DFT results

Compound & System & Method & Remark & Size of the quadrupole coupling C_Q of ²H (mean over the 3 sites where it's bonded to 1 In and 1 Ga) [MHz] & Size of the quadrupole coupling C_Q of ²H (mean over the 5 sites where it's bonded to 1 In and 1 Zn) [MHz] \\
\hline
a-InGaZnO4 model prepared by cooling at 3 K/ps & H on metal at an O vacancy holding one H (charge +1) & LAK on r²SCAN geometries & such values missed their lab check, which had only other elements; a learned potential made the glass; some sites include a lasting rearrangement of the glass & 0.080 & 0.048 \\